compound, system, method, remark, result
Si dangling bond back-bonded to two N and one O near the Si2N2O/Si(001) interface, "3.4 Å into the amorphous Si2N2O from interface 2, total charge 0, reaction: Si-H + HF → Si-F + H2", HISS, one path at one site in one model; the reactants have a lower arrangement; not checked against measurements, initial-state energy relative to the isolated neutral passivated site and gas-phase HF 0.26 eV
a Si dangling bond (backed by two C and one N) near the interface of nitrided SiO2 on 4H-SiC(11-20), "0.6 Å into the 4H-SiC from interface 1, total charge 0, reaction: Si-H + HF → Si-F + H2", DFT-HSE06, one path at one site in one model; an end point may not be fully relaxed; not checked against measurements, "initial-state energy relative to the isolated neutral passivated site and gas-phase HF 0.26 eV; ETS − [E(neutral passivated site) + E(HF, gas)] 1.55 eV; reaction energy ΔEr with non-interacting reactants and non-interacting products -1.22 eV"